* tetragonal Mn2AlZn (space group P4/mmm, #123): PBEsol calculated Eg 0.0 eV
* Cu8SnGe (space group P422), +0.5% uniaxial strain along [110]: LDA calculated Eg 0.0 eV
* cubic MgSr (space group Pm-3m, #221): BLYP calculated Eg 0.0 eV
* C13H11Br2N2Sb (space group Cm), at 4 GPa: DD-RSH-CAM calculated Eg 3.7 eV
* cubic Ta7Fe (space group Im-3m, #229): HSE06 calculated Eg 0.0 eV
* monoclinic Y2C3N6 (space group C2/m, #12), +1.2% biaxial strain in the (001) plane: DD-r²SCANH calculated Eg 4.4 eV
* RbCrVCl6 (space group P-31c), +0.5% biaxial strain in the (0001) plane: PBEsol+DMFT calculated Eg 2.8 eV
* monoclinic Ag4SnSiS6 (space group Cm, #8): HSE06 calculated Eg 0.9 eV